Calculated properties

α-quartz silicon dioxide [P3<sub>2</sub>21], complex formed by silicon-site aluminum and silicon-site arsenic (Al<sub>Si</sub>–As<sub>Si</sub>), in its lowest form at each charge / DD-r²SCAN (remark: its two charges lie on unlike sites or axes; not checked against measurements) / transition level above valence band (+1/0): 2.13 eV / pressure coefficient of the transition level's height above the valence band (+1/0): 13 meV/GPa / pressure coefficient of the transition level's depth below the conduction band (+1/0): 116 meV/GPa